{"compound": "Si dangling bond (backed by three C) with B in place of the Si near the interface of SiO2 on the polar faces of 4H-SiC (model 3)", "system": "0.7 Å into the 4H-SiC from interface 1, the Si face, (0001), of 4H-SiC against SiO2", "method": "TASK", "remark": "one site in one model; one charge is only metastable; the same calculation in HSE06 missed its lab check", "defect level (-1/-2) above E_V of 4H-SiC [eV]": 3.43}